First-principles data

| Crystal | System | Functional | Remark | Intrinsic E_c from the steepest slope of the path (forward) [MV/cm] | Homogeneous-switching coercive field from the path's steepest slope, backward [MV/cm] |
|---|---|---|---|---|---|
| wurtzite BeO alloyed with Zn at 4.17% of the cation sites | fully relaxed, one Be₄₆Zn₂O₄₈ SQS, uniform switching through the layered hexagonal (P6_3/mmc) structure | r2SCAN+rVV10 | this method missed its lab check; real films switch at far lower fields | 51.6 | 51.7 |
| polar orthorhombic (Pca21) Hf0.5Zr0.5O2 with La on 6.25% of the cation sites and Cl on 3.12% of the anion sites | stress-free, one quasi-random Hf15Zr15La2O62Cl2 cell, uniform polarization reversal with oxygen crossing the cation planes, through Pbcm | r2SCAN meta-GGA | the same calculation in r2SCAN+rVV10 missed its lab check; real films switch at far lower fields | 13.8 | 12.6 |